Simulation summary

Substitutional nitrogen on the oxygen site next to substitutional carbon on the oxygen site in α-Al₂O₃ (charge +1, spin 1, about C1 symmetry, nucleus: Al with 4 O at 1.75 to 2.18 Å, 1 N at 1.90 Å and 1 C at 2.02 Å, 2.02 Å from the atom with the most spin) was studied in DD-PBE0 on HSE06 geometries (remark: the ground state is unsure; the isotropic part lacks core polarization), where its ²⁷Al Fermi contact coupling A_iso equals -23.3 MHz and its ²⁷Al anisotropic hyperfine constant b (A∥ = a + 2b) equals 4.09 MHz.
Within DD-PBE0 on HSE06 geometries, a native nitrogen interstitial next to the hydrogen interstitial in wurtzite AlN (charge -1, spin 1/2, about Cs symmetry, nucleus: Al with 4 N at 1.78 to 1.89 Å, 3.33 Å from the atom with the most spin) (remark: this charge is never the stable one; the isotropic part lacks core polarization) is found to have a ²⁷Al Fermi contact coupling A_iso of -4.11 MHz and a ²⁷Al anisotropic hyperfine constant b (A∥ = a + 2b) of 1.95 MHz.